| formula | space group | case | functional | remark | specific surface energy [J/m^2] | experiment |
|---|---|---|---|---|---|---|
| Cu3Au-type Pd3Sn | - | (111)-oriented surface, 9.2-Å-thick slab | CHGNet 0.3.0 (machine-learned potential) | - | 0.64 | - |
| ordered Rb0.5K0.5Cl | No. 123 | (110)-oriented surface, 13.1-Å-thick slab | PBE | - | 0.11 | - |
| Fe2CoNi3 | No. 5 | (100)-oriented surface, 8.1-Å-thick slab | PBE | - | 2.03 | - |
| α-quartz SiO2 | - | (0001)-oriented surface, 12.7-Å-thick slab | PBEsol+D3(BJ) | doubtful: it includes the strain energy of another functional's geometry | 2.44 | SiO2 (quartz, P3121): mean surface energy 0.78 J/m² (powder) |
| GaSb | No. 119 | (100)-oriented surface, 16.6-Å-thick slab | PBE | - | 0.32 | - |
| Ti2CN | Pmmn | (010) surface, 4.2 Å film | PBE | doubtful: it includes the strain energy of another functional's geometry | 1.51 | - |
| ScGaN2 | P3m1 | (11-20) surface, 10.1 Å film | r2SCAN | - | 1.45 | - |
| InAl2As3 | No. 44 | (010)-oriented surface, 18.7-Å-thick slab | PET-OMat-S (machine-learned potential) | - | 0.69 | - |
| Al3PAs2 | P3m1 | (11-20) surface, 9.9 Å film | PBEsol | - | 0.86 | - |
| ordered In0.5Ga0.5N | No. 156 | (11-20)-oriented surface, 5.0-Å-thick slab | LDA | - | 1.71 | - |
| InBi | No. 129 | (001)-oriented surface, 14.7-Å-thick slab | revPBE | doubtful: it includes the strain energy of another functional's geometry | 0.08 | - |
| chalcopyrite MgSiP2 | - | (110)-oriented surface, 8.1-Å-thick slab | MACE-MPA-0 (machine-learned potential) | - | 0.85 | - |